compound; space group; system; method; result; expt.
Ti28Au12Si2C21; P-1; (001) surface; the study of adsorption in HSE06+D4 (starting from r²SCAN's structures); "adsorption energy ΔE_H calculated with HSE06+D4 -0.47 eV; adsorption energy ΔE_Cl calculated with HSE06+D4 -1.27 eV; ΔE_H* − ΔE_Cl* at the HSE06-D4 level 0.80 eV"; -
Hf2ScYSrN5; No. 186; -; r2SCAN; bulk elastic modulus 194 GPa; -
Zr2Y2CaC3; No. 194; -; r2SCAN; "crystallographic density D_x 4.67 g/cm3; E_compound − E_competing phases 63 meV/atom; cohesive energy of the solid 6.16 eV per atom; total DOS at the Fermi energy 0.34 per eV per atom"; -
AlScO3; No. 161; -; HSE06; computed direct band gap 6.80 eV; -
WSb2O6; No. 14; -; r2SCAN; "crystallographic density D_x 6.88 g/cm3; E_compound − E_competing phases 12 meV/atom; cohesive energy of the solid 5.16 eV per atom"; WSb2O6 (tungstibite, P21212): density = 6.9 g/cm³ (single crystal)
Tc2TiSi6; No. 69; -; r2SCAN; magnetization M 0.0 μB/atom; -
MnClF; Pmmn; -; r²SCAN+rVV10; enthalpy of formation -2.2 eV per atom; -
Mo3Ni2O8; No. 186; -; r²SCAN+rVV10; magnetization M 0.3 μB/atom; -
OsNbTi4(001); No. 12; -; r2SCAN; γ_surf 2.3 J/m²; -
Co16Sr5Si8; No. 65; -; r2SCAN; mean atomic volume 19 Å^3/atom; -
BeP2; C2/c; -; r2SCAN; enthalpy of formation -0.4 eV per atom; -
CuCdGeO4; Pnma; (010) surface; the study of adsorption in HSE06+D4 (starting from r²SCAN's structures); E_ads of OH (HSE06+D4) 1.37 eV; -
β-Si3N4; -; -; GW (G₀W₀@r²SCAN); computed E_g 6.7 eV; Si3N4 (amorphous): band gap = 5.0 eV (stoichiometric)
ordered TiRu2Sn0.4Si0.6(001); No. 12; -; r²SCAN+rVV10; γ_surf 2.9 J/m²; -
AlIr5Ta4; No. 10; -; r2SCAN; bulk elastic modulus 282 GPa; -
Ga3Sr2Ge(111); No. 69; -; r2SCAN; work function 3.5 eV; -
Ba3Ga2N4; Pnna; -; r²SCAN+rVV10; enthalpy of formation -0.8 eV per atom; -
PbHg2Hf3Sc3B8N; No. 157; -; r2SCAN; computed E_g 0.0 eV; -
Ta36AuSi17C18; P-6m2; (0001) surface; r2SCAN; γ_surf 2.4 J/m²; -
IrNi2; No. 71; -; r2SCAN; mean atomic volume 12 Å^3/atom; -
orthorhombic PtGe(210); -; -; r2SCAN; γ_surf 1.1 J/m²; -
Sn3Ti4CaO12; No. 99; -; r2SCAN; "crystallographic density D_x 4.86 g/cm3; E_compound − E_competing phases 67 meV/atom; cohesive energy of the solid 5.95 eV per atom"; -
Rb4Ba4TiNb2WO15(O2); P1; -; r2SCAN; magnetization M 0.0 μB/atom; -
Hf4Y2BaSe12; No. 162; -; HSE06; "computed direct band gap 2.58 eV; computed E_g^SOC 1.76 eV"; -
GaFeAc2O6; No. 12; -; HSE06; magnetization M 0.0 μB/atom; -
BeSr2Sb2; No. 62; -; r²SCAN+rVV10; "crystallographic density D_x 4.67 g/cm3; E_compound − E_competing phases 14 meV/atom; cohesive energy of the solid 3.58 eV per atom"; -
ZrO; No. 221; -; r2SCAN; enthalpy of formation -2.7 eV per atom; -
K2HgSe; Fm-3m; -; HSE06; computed E_g 2.5 eV; -
Al2PdSc3; No. 227; -; r2SCAN; "shear modulus G 54 GPa; Young's modulus 137 GPa"; -
TaRhO4; No. 109; -; derived from HSE06, and from the study of doping limits (r²SCAN, against HSE06's band edges); doping-limit window width 0.95 eV; -
Be9Cu4Pd5; No. 123; -; r2SCAN; bulk elastic modulus 169 GPa; -
Tl2Nb5Te2; No. 139; -; r²SCAN+rVV10; "mean surface energy of the equilibrium morphology 0.61 J/m²; largest {hkl} Wulff area fraction 61 %; flatness of the equilibrium crystal habit 3.16; elongation of the Wulff shape 1; formation energy E_f of 5 nm NPs -0.039 eV per atom"; -